DFT results

[HISS + one-dimensional multiphonon theory with HSE06 coupling] InGaZnO4 (P2/m), N on O's site next to Si on Ga's site, with its cations ordered, on the O site with 2 Ga + 2 Zn neighbours at a mean 2.03 Å, net spin 1 μB at charge +3 and 0 μB at charge +2 (remark: the pair isn't bound at some charges; the repulsion is overstated; such values missed their lab check badly, and real capture can be far faster): hole capture cross section by direct multiphonon emission at 300 K for the defect in charge state +2 = 2.8e-21 cm²
[rev-vdW-DF2 on r²SCAN+rVV10 geometries] Hf2Si2O5N2 in non-crystalline form, reaction Hf-N + H2 → Hf-H + H-N of one molecule with one Hf-N bond, for one 2.05 Å bond between the attacked Hf (bound to 4 O, 1 N) and the leaving N (bound to 1 Si, 2 Hf, at 99° and 122° to the bond), selected for a low-energy transition state (remark: the same calculation in r2SCAN+rVV10 missed its lab check on reaction energies; a learned potential made the glass; other bonds change too; the search is unsure in glasses with a metal; the attacked bond doesn't fully break): energy of reaction from the separated gas molecule and glass, negative when energetically favored = 0.22 eV
[r²SCAN+rVV10] Si0.5Ge0.5(100) with dimer Si sites terminated by OH and dimer Ge sites by H, in a side-to-side alternating pattern along the row, reaction O-H* + TiCl4 → O-TiCl3* + HCl (first ligand exchange), slab model with a 1.22 nm² lateral cell (remark: one random arrangement of the alloy): d(H–Cl) at the TS (bond formed) = 1.55 angstrom, d(Ti–O) at the TS (bond formed) = 1.88 angstrom, R(O-H) in the transition-state geometry, bond broken = 1.21 angstrom, R(Ti-Cl) in the transition-state geometry, bond broken = 2.91 angstrom, lower bound on ν_imag at the transition state = 524 1/cm
[LDA on r²SCAN+rVV10 geometries] short-circuited Mo(110)/Hf0.5Zr0.5O2(001)/Mo(110) capacitor with a polar Pca2_1 film, 8 cation planes thick, ordered alloy, bcc Mo strained to fit the film, abrupt single-domain model, polarization counted from cubic fluorite, with 1/2 O removed and 1/2 N added for each outermost cation at its top interface, at the bottom electrode (remark: the same calculation in r2SCAN+rVV10 missed its lab check; includes any change in the interface's bonding): Δφ_Bn on switching P from pointing toward the electrode to pointing away from it = 0.03 eV